Computed values

orthorhombic CeCl8Cu2Tl (Cmmm) by r²SCAN+U -> enthalpy of formation -1.35 eV atom⁻¹
triclinic AgCaF6 (P-1) by r²SCAN shifted to the HSE06 gap -> refractive index at 589 nm for light polarized at 48° to a 1.93, 589 nm refractive index along an indicatrix axis inclined at 42° to b 1.97, refractive index at 51° from [001] at a wavelength of 589 nm 4.43
Tl2SrPuCl8 (P-1) by r²SCAN+U -> Cl 3p electron count per atom (filled states) 5.4, band center ε_3p − E_VBM of occupied Cl states -1.93 eV
triclinic C8H7N9O8 (P-1) by r²SCAN + spin-orbit coupling -> r²SCAN bandgap including SOC 2.97 eV